{"formula": "C18H14O2S2", "sg": "P-1", "case": "at 2 GPa", "xc": "r2SCAN+D3(BJ)", "remark": "without LO-TO splitting", "top optical phonon [cm⁻¹]": 3223}
{"formula": "InAl3SbAs3", "sg": "Pmm2", "xc": "BEEF-vdW", "remark": "without LO-TO splitting", "top optical phonon [cm⁻¹]": 352}
{"formula": "LaCoAuGa2", "sg": "P4/nmm", "xc": "MACE-MPA-0 (machine-learned potential)", "remark": "without LO-TO splitting", "top optical phonon [cm⁻¹]": 238}
{"formula": "IrAsTe", "sg": "Pca2_1", "xc": "PET-MAD-S 1.6 (machine-learned potential)", "remark": "without LO-TO splitting", "top optical phonon [cm⁻¹]": 246}
{"formula": "UFe2Si2", "sg": "I4/mmm", "case": "(001)-plane biaxial strain: +0.75%", "xc": "PBEsol", "remark": "without LO-TO splitting", "top optical phonon [cm⁻¹]": 470}
{"formula": "NbMo4Co", "sg": "F-43m", "xc": "PBEsol", "remark": "not the ground state; without LO-TO splitting", "top optical phonon [cm⁻¹]": 331}
{"formula": "SmScP2", "sg": "R-3m", "xc": "MACE-MPA-0 (machine-learned potential)", "remark": "without LO-TO splitting", "top optical phonon [cm⁻¹]": 309}
{"formula": "TiW5Al2", "sg": "P-4m2", "xc": "PBEsol", "remark": "without LO-TO splitting", "top optical phonon [cm⁻¹]": 353}